* GaLiSTe (Cc): DFT (PBEsol) (remark: doubtful) hole effective mass mh* harmonically averaged over directions 0.478 m0